Relaxed structures from a DFT study of the reaction Ru(chd)* → Ru(cyclo[CH2CHCHCHCHCH])* + H* on Ru(10-15) precovered with 13.3 O per nm²

They can include metastable forms and reference structures, such as a clean host or a free molecule. Learned potentials proposed many of the starting structures, and made any amorphous part.

A slab (O18Ru80), relaxed in rev-vdW-DF2 with the first 40 atoms held:
98
Lattice="12.5651 0 0 -1.1695 10.7792 0 0 0 25" pbc="T T F"
Ru 6.883 0.747 6
Ru 6.591 3.442 6
Ru 6.299 6.136 6
Ru 6.006 8.831 6
Ru 0.308 0.034 6.134
Ru 0.016 2.728 6.134
Ru -0.276 5.423 6.134
Ru -0.569 8.118 6.134
Ru 4.544 1.856 6.803
Ru 4.252 4.551 6.803
Ru 3.96 7.246 6.803
Ru 3.667 9.941 6.803
Ru 10.535 1.143 6.937
Ru 10.242 3.838 6.937
Ru 9.95 6.533 6.937
Ru 9.657 9.227 6.937
Ru 2.498 0.271 7.607
Ru 2.205 2.966 7.607
Ru 1.913 5.661 7.607
Ru 1.621 8.355 7.607
Ru 8.196 2.252 7.741
Ru 7.903 4.947 7.741
Ru 7.611 7.642 7.741
Ru 7.318 10.337 7.741
Ru 0.159 1.381 8.411
Ru -0.134 4.075 8.411
Ru -0.426 6.77 8.411
Ru -0.718 9.465 8.411
Ru 6.149 0.667 8.544
Ru 5.857 3.362 8.544
Ru 5.564 6.057 8.544
Ru 5.272 8.752 8.544
Ru 10.385 2.49 9.214
Ru 10.092 5.185 9.214
Ru 9.8 7.88 9.214
Ru 9.508 10.574 9.214
Ru 3.81 1.777 9.348
Ru 3.518 4.471 9.348
Ru 3.225 7.166 9.348
Ru 2.933 9.861 9.348
Ru 8.364 0.92 9.996
Ru 8.061 3.599 9.967
Ru 7.782 6.286 9.996
Ru 7.464 8.989 10.005
Ru 1.756 0.164 10.12
Ru 1.455 2.916 10.114
Ru 1.174 5.546 10.117
Ru 0.88 8.311 10.126
Ru 5.969 2.022 10.829
Ru 5.688 4.695 10.825
Ru 5.077 10.075 10.843
Ru 12.001 1.306 10.946
Ru 11.69 3.996 10.895
Ru 11.406 6.687 10.938
Ru 5.356 7.418 10.851
Ru 11.104 9.385 10.891
Ru 3.973 0.401 11.645
Ru 3.685 3.139 11.647
Ru 3.392 5.827 11.636
Ru 3.124 8.527 11.661
Ru 9.694 2.423 11.795
Ru 9.4 5.1 11.795
Ru 9.131 7.793 11.777
Ru 8.837 10.514 11.779
Ru 0.997 6.918 12.346
Ru 1.602 1.55 12.37
Ru 7.566 0.821 12.528
Ru 1.224 4.22 12.53
Ru 6.978 6.212 12.53
Ru 0.611 9.62 12.504
Ru 7.242 3.51 12.586
Ru 6.755 8.913 12.64
Ru 12.19 0.068 13.234
O 9.41 1.043 13.197
Ru 11.924 2.571 13.233
O 9.142 3.717 13.225
Ru 11.611 5.442 13.234
O 8.826 6.389 13.197
Ru 11.335 7.948 13.225
O 8.686 9.12 13.2
O 2.864 0.322 13.292
O 2.604 2.991 13.33
O 2.286 5.747 13.292
O 1.963 8.37 13.276
Ru 5.389 2.016 13.363
Ru 5.115 4.575 13.367
Ru 4.714 7.304 13.507
Ru 4.429 10.045 13.5
O 6.581 7.467 14.032
O 6.286 10.292 14.033
O -0.437 9.496 14.242
O 0.161 4.111 14.253
O 6.365 3.413 14.443
O 5.148 0.748 14.698
O 11.966 1.306 14.668
O 4.609 5.759 14.704
O 11.374 6.684 14.663
O 4.089 8.628 14.722
